ωB97M-V//ωB97X-D3(BJ) run on e + WO2Cl → Cl + WO2+ + 2e (dissociative ionization, gas phase) (remark: not checked against measurements) finished: thermochemical threshold energy at 0 K = 13.68 eV
HSE06+rVV10 on r²SCAN+rVV10 geometries run on single Au atom on freestanding 1H-WSe2 monolayer with two adjacent Se vacancies in the top Se layer, where it lands from above, in a periodic sheet of 79 atoms finished: highest filled level relative to the vacuum (on the atom's side) = -4.78 eV, lowest empty level relative to the vacuum (on the atom's side) = -4.06 eV
r²SCAN on r²SCAN+rVV10 geometries run on pristine ruthenium (0001) substrate, reacted SiH3(NMe2) (split into C2H6NSi (on Ru) and 3 × H (on Ru)), coverage 0.99 per nm² (remark: other products may be lower) finished: work function with the adsorbate = 4.13 eV
PBE0-D3(BJ)/SMD//B3LYP-D4 with no outer waters run on aqueous conversion of [Cu(CO3)(H2O)4] (distorted octahedral, doublet, ligand bound by 2 O) to [Cu(CO3)(H2O)2] (square planar, doublet, ligand bound by 2 O), balanced by liquid water; ligand, in any protonation state: carbonate (remark: not checked against measurements) finished: standard Gibbs energy change at 25 °C = -4.9 kJ/mol
ωB97M-V/C-PCM//B3LYP-D4 run on Si(NH2)2F-NHSiH3 + HF reaction in water (Si–N bond breaking, silicon nitride cluster model), 3 further explicit waters, etchant at 1 mol/L, an alternative to the lowest path found, associative path (remark: this method missed its lab check; ωB97M-V's Si-N barriers are far below those from measured etch rates) finished: Gibbs energy barrier at 25 °C (largest rise from the reactants or any minimum reached first) = 81.3 kJ/mol
r2SCAN meta-GGA run on indium(III) phosphide in F-43m, cubic, in tension along [211], other stresses relaxed finished: transverse strain (perpendicular to the load and to [01-1], at 15% tensile strain) = -3.3 %, transverse strain (perpendicular to the load and to [01-1], at 17.5% tensile strain) = -3.8 %, transverse strain (perpendicular to the load and to [01-1], at 20% tensile strain) = -4.2 %, transverse strain (perpendicular to the load and to [01-1], at 21.2% tensile strain) = -4.5 %, transverse strain (perpendicular to the load and to [01-1], at 22.5% tensile strain) = -4.5 %
DFT (PBEsol) run on Rh4 adsorbed on CH3-terminated α-cristobalite SiO2(101) (4.9 Si-CH3/nm²), lowest form found, unreacted with the surface (remark: the same calculation in r2SCAN+rVV10 missed its lab check; rests on an intact structure that is metastable against reacting with the surface) finished: energy per atom relative to the bulk metal = 3.02 eV, binding energy per atom against free atoms (positive if bound) = 3.65 eV, energy to split into adsorbed clusters of 2 and 2 atoms = 3.64 eV
r²SCAN+rVV10 with HSE06 band edges run on rhombohedral antimony(III) telluride in R-3m, rhombohedral, Hf-for-Sb substitution, with the pure elements as reservoirs (remark: an unsure finite-size correction; not checked against measurements) finished: formation energy with Fermi level in mid gap = -1.97 eV, most stable charge with Fermi level in mid gap = 1 e